DFT results

film of tetragonal CuGaS2 (101) on monoclinic NdCuS2 (001) by r2SCAN+rVV10 with HSE06 band edges (remark: 4f levels left out) => valence band offset of CuGaS2 with respect to NdCuS2 0.0632 eV, conduction band offset of CuGaS2 with respect to NdCuS2 0.176 eV
film of marcasite-type OsSb2 (110) on cubic Ge (110) by r2SCAN+rVV10 with HSE06 band edges => valence band offset of OsSb2 with respect to Ge -0.963 eV, conduction band offset of OsSb2 with respect to Ge -0.749 eV
film of cubic BaS (100) on zircon-type HfSiO4 (110) by r2SCAN+rVV10 with HSE06 band edges => valence band offset of BaS with respect to HfSiO4 4.14 eV, conduction band offset of BaS with respect to HfSiO4 -0.0871 eV
film of tetragonal SrMoO4 (101) on InSe (0001) [P63/mmc] by r2SCAN+rVV10 with HSE06 band edges => valence band offset of SrMoO4 with respect to InSe -1.22 eV, conduction band offset of SrMoO4 with respect to InSe 2.84 eV
film of trigonal Se (10-10) on cubic SrZrO3 (100) by r2SCAN+rVV10 with HSE06 band edges => valence band offset of Se with respect to SrZrO3 1.70 eV, conduction band offset of Se with respect to SrZrO3 -1.57 eV
film of trigonal MgI2 (0001) on monoclinic Ga2O3 (100) by r2SCAN+rVV10 with HSE06 band edges => valence band offset of MgI2 with respect to Ga2O3 1.25 eV, conduction band offset of MgI2 with respect to Ga2O3 1.22 eV
P41212 SiO2(100) on R3m BaTiO3(11-20) by r2SCAN+rVV10 with HSE06 band edges => valence band offset of SiO2 with respect to BaTiO3 -1.58 eV, conduction band offset of SiO2 with respect to BaTiO3 2.31 eV
film of SiO2 (001) [I-42d] on rhombohedral CdCN2 (01-12) by r2SCAN+rVV10 with HSE06 band edges => valence band offset of SiO2 with respect to CdCN2 -2.51 eV, conduction band offset of SiO2 with respect to CdCN2 1.72 eV
film of orthorhombic LaAsTe (001) on rhombohedral RbErS2 (10-11), lattice match 3 by r2SCAN+rVV10 with HSE06 band edges (remark: 4f levels left out) => valence band offset of LaAsTe with respect to RbErS2 1.25 eV, conduction band offset of LaAsTe with respect to RbErS2 -1.46 eV
film of tetragonal Si3Ge (110) [diamond structure (100)] on tetragonal HfO2 (001) by r2SCAN+rVV10 with HSE06 band edges => valence band offset of Si3Ge with respect to HfO2 4.22 eV, conduction band offset of Si3Ge with respect to HfO2 -1.26 eV
P-3m1 SrMg2As2(0001) on Fm-3m Cs2SnCl6(111) by r2SCAN+rVV10 with HSE06 band edges => valence band offset of SrMg2As2 with respect to Cs2SnCl6 2.77 eV, conduction band offset of SrMg2As2 with respect to Cs2SnCl6 0.705 eV
Pnnm RuP2(010) on Pnma LaRhO3(110) by r2SCAN+rVV10 with HSE06 band edges => valence band offset of RuP2 with respect to LaRhO3 -0.187 eV, conduction band offset of RuP2 with respect to LaRhO3 -1.29 eV